Calculated properties

At the DFT-PBEsol level, VAg8 [I4/mmm] (spins ferromagnetic) shows a density of electronic states g(E) within roughly 0.4 eV on either side of the Fermi level of 0.620 states/eV per atom, a degree of spin polarisation around E$_{F}$ of 45.16 % and a maximum spin magnetic moment on a single atom of 2.517 Bohr magnetons.
At the DFT-PBEsol level, ZrPdGe [P63mc] (remark: without LO-TO splitting) shows an ω$_{max}$(Γ) of 234 cm⁻¹.